Simulation summary

Y$_2$ScInN$_4$ [P4mm]; PET-MAD-S 1.6 (machine-learned potential); bulk modulus 164 GPa
MgAs$_2$ [P2$_1$/m]; PET-OMat-S (machine-learned potential); formation energy -0.18 eV/atom
LaAgCdP$_2$ [P3m1]; GGA-PBEsol; mean electron effective mass 0.34 m_e
Mo$_2$Ni [I4/mcm]; DFT-LDA; density of states within about 0.2 eV of the Fermi level 1.052 states/eV per atom
Ag$_2$CuPbTe$_4$ [I$\bar{4}$2m]; r2SCAN meta-GGA; density of states within about 0.2 eV of the Fermi level 0.518 states/eV per atom
Ca$_2$AsSb$_2$ [Immm]; GGA-PBEsol; bulk modulus 51 GPa
Nb$_6$MoPt [Pm$\bar{3}$]; PET-OMat-S (machine-learned potential); formation energy -0.21 eV/atom
Al4Se3SCl4 [P3m1]; B3LYP (remark: doubtful: it includes the strain energy of another functional's geometry); energy of mixing from AlSCl and AlSeCl in the P3m1 structure 2.067 meV/atom
Cu2CrS4 [P-42m], -2% biaxial strain in the (001) plane; rVV10 (remark: without LO-TO splitting); highest zone-center phonon frequency 460 cm-1
ScCuSe$_2$ [R$\bar{3}$m]; GLLB-SC; calculated band gap 2.30 eV
K$_2$YBiS$_4$ [P2/m], +1.5% uniaxial strain parallel to [100]; HSE06 hybrid DFT; volume 26.8 Å³/atom
TlCu3O2 [P2], at 5 GPa; PET-MAD-S 1.6 (machine-learned potential) (remark: doubtful: it relaxed to a cell whose proportions differ from the given one's by over 8%; without LO-TO splitting); highest zone-center phonon frequency 719 cm-1
SrCaS2 [P4/mmm], -1.5% biaxial strain in the (001) plane; PBEsol on HSE06 bands + SOC; electron mobility at 300 K (mean over directions) 57.93 cm²/(V s); electron mobility at 300 K (in the strained plane, on average) 57.32 cm²/(V s); electron mobility at 300 K (normal to the strained plane) 59.15 cm²/(V s)
Ti$_2$NiSi [P4/mmm], at the lattice parameters of V$_2$NiSi; r2SCAN meta-GGA; mean distance to the nearest neighbour 2.468 Å; mean distance from the Ti site to its 12 nearest neighbours 2.579 Å
SrRu$_2$GeAs [I4mm], under biaxial strain of +3% in the (001) plane, other dimensions fixed; PET-OMat-S (machine-learned potential) (remark: without LO-TO splitting); highest zone-center phonon frequency 243 cm-1
Mg$_2$La$_2$Pd [I4/mmm]; r2SCAN meta-GGA; lowest optical phonon at the zone centre (negative if imaginary) 50.34 cm⁻¹
Ga$_3$AlP$_2$As$_2$ [Fmm2], [010], [001] shear strain component = +1.8%; DD-RSH-CAM; calculated band gap 1.95 eV
LaCoAl$_5$ [P4/mmm], at 4.5 gigapascals; r2SCAN+rVV10; calculated band gap 0.00 eV
SrMg$_2$PtGe [I4mm]; GGA-PBEsol; lowest optical phonon at the zone centre (negative if imaginary) 83.67 cm⁻¹; resistivity from phonons at 300 K (in the basal plane) 28.08 μΩ cm; resistivity from phonons at 300 K (along c) 8.638 μΩ cm; electron-phonon coupling constant λ 0.304; electrons' mean free path at 300 K 10.99 nm
Hf2Mo [I4/mmm]; GGA-PBEsol; resistivity times mean free path, ρλ (in the basal plane) 6.035 10⁻¹⁶ Ω m²; resistivity times mean free path, ρλ (along c) 10.08 10⁻¹⁶ Ω m²
orthorhombic ZnGeN$_2$ [Pna2$_1$], -1% uniaxial strain parallel to [100]; GGA-PBEsol; calculated smallest direct gap 1.800 eV; vs lab value: unstrained ZnGeN2 (orthorhombic, Pna21): band gap 3.3 eV (direct)
K$_2$Na$_2$ThS$_4$ [C2/m]; SevenNet-l3i5 (machine-learned potential); lowest optical phonon at the zone centre (negative if imaginary) 71.30 cm⁻¹
Zr$_2$RhP [Amm2]; GGA-PBEsol; lowest optical phonon at the zone centre (negative if imaginary) 132.8 cm⁻¹
CrIr$_3$ [Pm$\bar{3}$m], biaxially strained by -1.5% in the (110) plane; GGA-PBEsol; lowest optical phonon at the zone centre (negative if imaginary) 122.3 cm⁻¹